NaAs<sub>2</sub>F<sub>7</sub> in Pnnm / r2SCAN+rVV10 / cell volume per atom: 15 Å^3/atom